Simulation summary

Compound; Symmetry; System; Theory; Remark; Result
gas-phase dissociation Co(C2Me2)(CO)2(NO) → Co(C2Me2)(CO)(NO) + CO; -; C2Me2: 2-butyne; PBE0-D3(BJ)//ωB97X-D3(BJ); not checked against measurements; bond strength (BDE, 0 K) 0.67 eV
zinc-blende ZnS; F-43m; Ta on Zn's site; r2SCAN with HSE06 band edges; -; "zero-phonon line for electron capture in charge state +2 2.14 eV; reorganization energy for electron capture by the q = +2 defect 0.34 eV; average vibrational quantum for electron capture by a centre of charge +2 35 meV; HR factor S, lower limit (e⁻ capture, charge state +2) 9.6; classical electron capture barrier ΔE_b (initial charge +2) 2.38 eV; luminescence band width at 300 K for capture of an electron by the defect with charge +2 0.33 eV"
hydroxylated monoclinic HfO2(-111), with 2.3 terminal OH and 2.3 bridging OH per nm², after adding 6.1 HF per nm²; -; one impact of a neutral 25 eV Ar atom, incident along the normal, aimed at a point 0.1 Å from the highest Hf atom, on a line that passes 1.56 Å from H 0.9 Å above the top and 1.62 Å from H 0.8 Å above the top, slab at 0 K, depths below the host's highest atom, negative above it; r2SCAN molecular dynamics; one trajectory, not a mean; "depth of the incident particle at 42.8 fs -0.43 Å; depth of the incident particle at 58.7 fs -0.15 Å; depth of the incident particle at 96.1 fs -0.17 Å; depth of the incident particle at 160.9 fs -1.07 Å; depth of the incident particle at 282.1 fs -1.94 Å; depth of the incident particle at 362.7 fs -2.42 Å"
dissociation of adsorbed SiHCl3 into adsorbed SiHCl2 and adsorbed Cl on Si-terminated MnP-type RhSi(011) (axes b < a < c) precovered with 12.6 Si atoms/nm²; -; 1.58 nm² cell; RPBE//rev-vdW-DF2; "the search may have missed a lower arrangement of the layer; the saddle is mainly another motion than the bond's breaking"; E_TS − E(gas-phase reactant) 1.00 eV
Si(111) with each topmost Si atom capped by a single OH group; -; those unreacted O-H bonds that were held in place (1 per cell) around the step O-H* + HfCl4 → O-HfCl3* + HCl, 1.2 nm² cell; finite-field PBEsol; "not checked against measurements; an idealized termination; the product may have lower forms; each bond is taken as a local mode"; sum of the infrared intensities of their stretching vibrations after the step, for light polarized along the surface normal 9 km/mol
decomposition of adsorbed cyclo[CH(O)CHCH2CH2CHCH] to adsorbed 1,3-cyclohexadiene and adsorbed O on Ir(100); -; chd: 1,3-cyclohexadiene; optB88-vdW//rev-vdW-DF2; the same calculation in rev-vdW-DF2 missed its lab check; E_a from the adsorbed reactant 0.92 eV
MgAl2O4 with an amorphous structure; -; one H2O molecule, at one cell's bottleneck, centred 1.65 Å from the nearest atom of the undisturbed glass, closest contact H to O 1.27 Å; r2SCAN on r2SCAN+rVV10 geometries; "not checked against measurements; a learned potential made the glass; bonds of the glass change; for the intact gas, which may also react with the glass; the gas reacts beyond the saddle"; "activation energy for permeation, from the gas phase to the top of the easiest path through the glass 2.18 eV; E_a for diffusion (highest transition state on the easiest route through the glass vs. the most stable site) 2.44 eV"
zinc-blende cadmium telluride; F-43m; P_Te-P_Te pair, charge +2, C1 symmetry, local vibrational mode: the 2nd highest of 7 found about its light atoms, mainly a stretch of Cd-P; PBEsol at r2SCAN's lattice; -; ω_harm (64-site cell, 1 k-point) 314 1/cm